First-principles data

Compound  Space group  System  Method  Remark  ΔE_sub [eV]
Ba₂IrAgN  P4/mmm  phosphorus dopant on a nitrogen site (PN), 1 in every 6 substituted  r²SCAN  -  0.3
β-beryllium oxide  -  bromine dopant on an oxygen site (BrO), 1 in every 32 substituted  MACE-MPA-0+D3(BJ) (machine-learned potential)  -  7.6
ordered Ga₀.₅Al₀.₅Te₀.₃₇₅Se₀.₆₂₅  P3m1  phosphorus dopant on a selenium site (PSe) (site 2 of 5), 1 in every 20 substituted  MACE-MPA-0+D3(BJ) (machine-learned potential)  -  1.1
Ga3AlN3As  Pm  Hg substituting for Ga (site 4 of 6), 1 in 12  GGA-PBEsol  doubtful  1.3
AgAl₅  P3m1  indium dopant on an aluminum site (InAl) (site 6 of 10), 1 in every 40 substituted  PET-MAD-S 1.6 (machine-learned potential)  -  0.6
Nb₃Se₅  P1  chlorine dopant on a selenium site (ClSe) (site 4 of 10), 1 in every 30 substituted  r²SCAN  -  0.4
ordered Hf₀.₂₅Zr₀.₅Ti₀.₂₅Si₂  Amm2  tungsten dopant on a zirconium site (WZr), 1 in every 8 substituted  PET-OMat-S (machine-learned potential)  -  2.2
yttrium orthovanadate  I4₁/amd  hydrogen dopant on an oxygen site (H(O)), 1 in every 24 substituted  HSE  doubtful: it includes the strain energy of another functional's geometry  4.3
Pt₃TeSSe₄  P3m1  bismuth dopant on a selenium site (BiSe) (site 4 of 4), 1 in every 16 substituted  r2SCAN+D3(BJ)  -  0.2
BiSb2GaSe6  -  Cd substituting for Ga in a sheet, 1 in 4  HSE  doubtful: it includes the strain energy of another functional's geometry  0.3
ordered Cd₀.₂Hg₀.₆Zn₀.₂Te  R3m  selenium dopant on a tellurium site (SeTe) (site 4 of 5), 1 in every 20 substituted  SG4  doubtful: it includes the strain energy of another functional's geometry  -0.1
Ca₈PtIn₂  P1̄  tin dopant on an indium site (SnIn), 1 in every 6 substituted  HSE  doubtful: it includes the strain energy of another functional's geometry  -0.8
Zr₂TiGeO₈  Cmmm  phosphorus dopant on an oxygen site (PO) (next to 1 Ge and 2 Zr), 1 in every 32 substituted  r²SCAN  -  7.4
cobalt distannide  I4/mcm  ruthenium dopant on a cobalt site (RuCo), 1 in every 8 substituted  GGA-PBEsol  -  -0.2
In₄Ga₃As₆Sb  Cm  tin dopant on an arsenic site (SnAs) (site 2 of 6), 1 in every 18 substituted  SCAN+rVV10  doubtful: it includes the strain energy of another functional's geometry  1.4
MgPt₃O₆  Cmmm  sodium dopant on a magnesium site (NaMg), 1 in every 6 substituted  GGA-PBEsol  -  2.4